formula & space group & case & method & remark & result \\
\hline
RuPdZn2 & Fm-3m & - & r2SCAN & - & electron-phonon coupling strength λ 0.192; mean free path l_e of conduction electrons at room temperature 13.33 nm \\
AlNb2HfC4 & Pmmm, no. 47 & - & r2SCAN & - & electron-phonon coupling strength λ 0.705; mean free path l_e of conduction electrons at room temperature 4.883 nm \\
InCuAgY & F-43m, no. 216 & - & r2SCAN & - & electron-phonon coupling strength λ 0.401; mean free path l_e of conduction electrons at room temperature 8.258 nm \\
Zn4MoZr & F-43m, no. 216 & - & r2SCAN & - & electron-phonon coupling strength λ 0.215; mean free path l_e of conduction electrons at room temperature 7.287 nm \\
NbTaB4 & Pmmm, no. 47 & 1 + 1 superlattice & r2SCAN & - & electron-phonon coupling strength λ 0.953; mean free path l_e of conduction electrons at room temperature 5.988 nm \\
MoW2V2Ta & Amm2, no. 38 & on the lattice of TaNb2W2Mo & PBEsol & - & electron-phonon coupling strength λ 0.565; mean free path l_e of conduction electrons at room temperature 5.615 nm \\
VHf2CN2 & Cm, no. 8 & on the lattice of Nb2VCN2 & PBEsol & doubtful & electron-phonon coupling strength λ 1.124; mean free path l_e of conduction electrons at room temperature 1.205 nm \\
InSr3O & Pm-3m, no. 221 & - & PBEsol & doubtful & electron-phonon coupling strength λ 0.580 \\